Simulation summary

compound; symmetry; functional; remark; ΔEf [eV/atom]
Y3Co4As4; Immm; DFT-HSE06; doubtful: it includes the strain energy of another functional's geometry; -0.75